Computed values

- amorphous ZrF4, reaction ZrBr4* → Zr vacancy + ZrBr4(g) at a top Zr atom (originally bonded to 6 F), 1.39 nm² cell: ωB97M-V//r²SCAN+rVV10 (remark: not checked against measurements; a state may be metastable; one site of one small amorphous model) desorption energy of the etching product 1.23 eV
- F-covered monoclinic HfO2(-111), 18.3 F atoms/nm², reaction Hf(DME)* + 4 F* → Hf vacancy + HfF4(DME)(g) (DME = 1,2-dimethoxyethane) at a top Hf atom (originally bonded to 6 F; already out on the surface, 6.3 Å from its lattice site), in a rebuilt form of the surface, 1.31 nm² cell: RPBE//r²SCAN+rVV10 (remark: not checked against measurements; includes a rearrangement of the surface; the surface has many rebuilt forms, and lower ones may exist; the surface is metastable, as it has a lower form) desorption energy of the etching product 0.62 eV